First-principles data

Within rev-vdW-DF2, CH2CH(CH2)O* dissociation to CH2CHCH2* + O* at the (321) surface of molybdenum is found to have a C-O bond length in the transition state (breaking bond) of 1.78 Å, a magnitude of the TS imaginary frequency with the slab atoms held fixed of 490 cm-1, a net adsorbate charge at the transition state from Bader analysis of -1.45 e and a ZPE(TS) − ZPE(reactant state) of -0.05 eV.